Computed values

Q: What does r2SCAN meta-GGA give for La3Zn2Al7 (R-3m)?
A: The second-order elastic constant C11 is 147 GPa, the second-order elastic constant C12 is 36.1 GPa, the second-order elastic constant C13 is 43.3 GPa, the second-order elastic constant C33 is 148 GPa, the second-order elastic constant C44 is 63.0 GPa and the second-order elastic constant C14 is -7.0 GPa.

Q: What does r2SCAN meta-GGA give for triclinic BaAsO₃ (P1, No. 1)?
A: The second-order elastic constant C24 is -4.1 GPa, the second-order elastic constant C25 is -0.2 GPa, the second-order elastic constant C26 is -1.7 GPa, the second-order elastic constant C34 is -9.1 GPa, the second-order elastic constant C35 is 7.9 GPa and the second-order elastic constant C36 is -5.3 GPa.